cubic perovskite AgMgF3: calculated and measured properties

Lattice constant a. Calculations give 3.902 Å with r²SCAN, 3.917 Å with GGA-PBEsol and 3.978 Å with GGA-PBE. Measurements give 3.918 Å (cubic perovskite).